DFT results

Ni2ZnSn4 in R-3m | PET-OMat-S (machine-learned potential) | elastic modulus C44: 36.27 GPa | VRH Poisson's ratio: 0.306 | longitudinal sound speed in the polycrystalline material: 3.927 km/s | aggregate shear-wave velocity VS: 2.076 km/s | elastic-constant Debye temperature TD: 254.2 K